Computed values

[PBEsol] Sr2SeSO6 (P-1), 2 + 2 superlattice: mean nearest-neighbour (NN) distance of selenium for a coordination number of 3 = 1.713 angstrom
[PBE+D3(BJ)] HfZrS2TeSe (Pm), 2 + 2 superlattice: mean nearest-neighbour (NN) distance of selenium for a coordination number of 3 = 2.689 angstrom, mean nearest-neighbour (NN) distance of tellurium for a coordination number of 3 = 2.883 angstrom
[PBEsol] PtPdTe2Se2 (P2/m), 1 + 1 superlattice: mean nearest-neighbour (NN) distance of selenium for a coordination number of 3 = 2.533 angstrom, mean nearest-neighbour (NN) distance of tellurium for a coordination number of 3 = 2.691 angstrom
[PBE+D3(BJ)] HfZrSeSTe2 (Pm), 1 + 1 superlattice: mean nearest-neighbour (NN) distance of selenium for a coordination number of 3 = 2.660 angstrom, mean nearest-neighbour (NN) distance of sulfur for a coordination number of 3 = 2.540 angstrom